Calculated properties

| crystal | symmetry | theory | result |
|---|---|---|---|
| Na3Cr3GeSe8 | R-3m | r2SCAN meta-GGA | mean spins with what they induce (Cr) 3 μB |
| Ca2RuIrGe2 | Ibam, #72 | r2SCAN meta-GGA | calculated band gap with spin-orbit coupling 0.00 eV |